Calculated properties

## the gas-phase reaction BH2(OMe) → BH3 + HCHO
ωB97M(2)//ωB97M-V results
remark: not checked against measurements; the saddle lies below the separated products
single-step enthalpy barrier at 298 K: 237.1 kJ/mol